HSE06 predicts that C8H7BrO (Cc) has a calculated energy band gap of 4.3 eV.